Task: estimate the PBEsol result for Cd₃Pb₂Se₆Sn in P3m1, no. 156.
Answer: average volume per atom 24.9 Å³/atom

Q: What does HSE06 give for ilmenite-type zinc metastannate in R3̄, no. 148?
A: The average volume per atom is 11.5 Å³/atom.